First-principles data

Mn2Fe3Ni3 (P-4m2) by r²SCAN → largest atomic moment 3.62 μB, magnetisation 2.27 T, size of the spin polarisation at Fermi level 42 %, lead of parallel spins over the best other order 51 meV per magnetic atom